Computed values

At the HSE06 level, Pt2Sc2O7 [Fd-3m, no. 227] shows a computed E_g (direct) of 4.11 eV, a computed band gap with SOC of 3.53 eV, a ρ_calc of 8.29 g/cm3 and a formation energy with respect to competing phases of -59 meV/atom.
At the r²SCAN level, Hf20Ag3ZnSn12 [P-31m, no. 162] shows a cell volume per atom of 21 A^3/atom.
According to r²SCAN, Sr2BeP2 [Cmc21, no. 36] has a ρ_calc of 3.30 g/cm3, a formation energy with respect to competing phases of 40 meV/atom and an atomization energy per atom of 3.90 eV/atom.
According to r2SCAN+rVV10, ordered CdTe0.5Se0.5 [P-4m2, no. 115] has a cell volume per atom of 31 A^3/atom.
At the r²SCAN level, the (10-13) surface of Zn2Zr3O8 [P63mc] shows a γ_surf of 1.0 J/m2.
According to r²SCAN, a (10-12)-oriented TiVB4 surface [P6/mmm, no. 191] has a H2O adsorption energy ΔE_ads in the molecular state from r2SCAN of -0.69 eV.
At the r²SCAN level, Co12Ni17 [I-43m, no. 217] shows a cell volume per atom of 11 A^3/atom.
According to r²SCAN, Rh5Ge3 [Pbam, no. 55] has an rms Fermi velocity of 2.37 10⁵ m/s, an intraband plasma frequency for a-axis polarisation of 2.67 eV, a b-axis plasma frequency of 1.97 eV and a plasma frequency along the c axis of 2.82 eV.
At the r²SCAN level, Li18Ta17TcO36 [Cm, no. 8] (spin polarization neglected) shows an E_f of -2.5 eV/atom.
At the r²SCAN level, chalcopyrite MgSiAs2 [I-42d] shows a cell volume per atom of 23 A^3/atom.
At the r²SCAN level, Ca3LaPd4 [Amm2, no. 38] shows a bulk modulus K of 58 GPa.
At the RPBE level, a (001)-oriented stannite Cu2CdSnSe4 surface [I-42m, no. 121] shows a γ_surf of 0.1 J/m2.